Calculated properties

Crystal & lab value & Functional & Remark & Result \\
\hline
Pnma CaTiO3(001) on I-42d CuGaSe2(110) & - & r²SCAN+rVV10 & - & W_sep 1.08 J m-2; shortest interatomic distance across the interface 1.90 Å; interface dipole Δ -1.44 eV \\
P6_3/mmc titanium(0001) on Fd-3m silicon(111) & Ti on Si: Schottky barrier for electrons = 0.52 eV (n-type, unreacted Ti contact), Schottky barrier for holes = 0.61 eV (p-type) & r²SCAN+rVV10 with HSE06 band edges & this method failed a lab check: a barrier's change between two metals on one substrate & electron Schottky barrier 0.331 eV; hole Schottky barrier 0.784 eV \\
C2/m Ni3Sn4(001)/F-43m indium antimonide (110) stack & - & r²SCAN+rVV10 & - & shortest interatomic distance across the interface 2.48 Å; interface dipole Δ 0.0323 eV \\
Im-3m sodium(100)/Fm-3m ThGe(100) stack & - & r²SCAN+rVV10 & - & W_sep 0.816 J m-2; shortest interatomic distance across the interface 2.82 Å; V_CPD -1.14 eV \\
C2/m BaBiO3(111) on C2/m SrBi2O4(100) & - & r²SCAN+rVV10 with HSE06 band edges & - & valence-band edge of BaBiO3 above that of SrBi2O4 0.803 eV; conduction-band edge of BaBiO3 above that of SrBi2O4 -2.14 eV \\
Zr3Ni/a-SiO2 interface & - & r²SCAN with HSE06 band edges & a learned potential made the glass; doubtful & hole Schottky barrier 5.75 eV \\
I-42d CdGeAs2(110) on P21/c LaVO4(010) & - & r²SCAN+rVV10 with HSE06 band edges & - & valence-band edge of CdGeAs2 above that of LaVO4 4.03 eV; conduction-band edge of CdGeAs2 above that of LaVO4 -0.639 eV \\
Fm-3m copper(111) on Fm-3m thorium dioxide (111) & - & r²SCAN+rVV10 with HSE06 band edges & this method failed a lab check: a barrier's change between two metals on one substrate & electron Schottky barrier 2.36 eV; hole Schottky barrier 3.67 eV \\
Fm-3m copper(110) on Pmc2_1 AlGaN2(100) [wurtzite (11-20)], fit 3 & - & r²SCAN+rVV10 with HSE06 band edges & this method failed a lab check: a barrier's change between two metals on one substrate & electron Schottky barrier 2.06 eV; hole Schottky barrier 2.33 eV \\
Fddd titanium disilicide (111)/Cmc2_1 disilicon dinitride oxide (010) stack, fit 2 & - & r²SCAN+rVV10 & this method failed a lab check: work of separation & W_sep 1.58 J m-2 \\
C2/m HgCdO2(11-1)/Fm-3m barium oxide (100) & - & r²SCAN+rVV10 with HSE06 band edges & - & valence-band edge of HgCdO2 above that of BaO -0.964 eV; conduction-band edge of HgCdO2 above that of BaO -2.34 eV \\
Fm-3m Al(111) on P2/c YTaO4(001) & - & r²SCAN+rVV10 & this method failed a lab check: work of separation & W_sep 1.02 J m-2 \\
1L-lanthanum oxyiodide/1L-germanium diiodide & - & r²SCAN+rVV10 with HSE06 band edges & this method failed a lab check: barrier for holes & valence-band edge of GeI2 above that of LaOI 0.735 eV \\
Cmcm yttrium monosilicide (001)/Pnma nickel monosilicide (011) stack, fit 4 & - & r²SCAN+rVV10 & - & W_sep 2.38 J m-2; shortest interatomic distance across the interface 2.32 Å; V_CPD -1.56 eV \\
Fm-3m palladium(100)/I-42d magnesium silicon arsenide (110) stack & - & r²SCAN+rVV10 & this method failed a lab check: work of separation & W_sep 3.12 J m-2 \\
Im-3m cesium(110)/Fd-3m lanthanum hafnate (110) stack & - & r²SCAN+rVV10 & - & shortest interatomic distance across the interface 2.84 Å; interface dipole Δ 0.375 eV \\
R-3m Bi4Te3(10-11)/Fm-3m sodium chloride (100) stack & - & r²SCAN+rVV10 & - & W_sep 0.137 J m-2; shortest interatomic distance across the interface 3.17 Å; interface dipole Δ 0.215 eV \\
Pn-3m SiC2N4(110) on P31c Si3N4(10-10) & - & r²SCAN+rVV10 with HSE06 band edges & - & valence-band edge of SiC2N4 above that of Si3N4 0.729 eV; conduction-band edge of SiC2N4 above that of Si3N4 0.149 eV \\
platinum monogermanide–zinc sulfide (110) interface & - & r2SCAN & - & interfacial energy γ 0.852 J m-2 \\
Fd-3m LuIr2(111)/P4_2/mnm magnesium fluoride (101) stack & - & r²SCAN+rVV10 & - & shortest interatomic distance across the interface 2.10 Å; interface dipole Δ -0.132 eV \\
1L-cadmium bromide/1L-tungsten sulfoselenide & - & r²SCAN+rVV10 with HSE06 band edges & - & conduction-band edge of CdBr2 above that of WSeS 0.481 eV \\
C2/m Nb6C5(021) on F-43m ZnSe(110) & - & r²SCAN+rVV10 with HSE06 band edges & this method failed a lab check: a barrier's change between two metals on one substrate & electron Schottky barrier 0.750 eV; hole Schottky barrier 1.59 eV \\
I4_1/amd tin(110)/Pm-3m Ti3AlN(100) stack & - & r²SCAN+rVV10 & - & W_sep 2.05 J m-2; shortest interatomic distance across the interface 2.65 Å; V_CPD 0.423 eV \\
Fm-3m lanthanum monoselenide (100)/I4/mmm Ba2ZrO4(001) stack, fit 2 & - & r²SCAN+rVV10 & - & shortest interatomic distance across the interface 2.44 Å; interface dipole Δ 1.83 eV \\